DFT results

We ran vdW-DF2 on Ga substituting for Ge in CaAu2GeS2Se2 (C2) (1 in 4) and found that its computed largest E_g near the Fermi energy is 0.974 eV and its computed ε(lowest unoccupied) − ε(highest occupied) is 0.000 eV.
When Al_Ga (site 3 of 4) in Ga2In2P3As (#1) (1 out of 8) is calculated with HSE06 hybrid DFT, the computed largest E_g near the Fermi energy is 1.303 eV and the computed ε(lowest unoccupied) − ε(highest occupied) is 1.303 eV.